DFT results

compound; symmetry; case; functional; remark; surface energy per unit area [J/m²]
La₂OS₂; Cmc2₁; (010) face, d_slab = 22.9 Å; PBEsol+D3; doubtful: it includes the strain energy of another functional's geometry; 1.10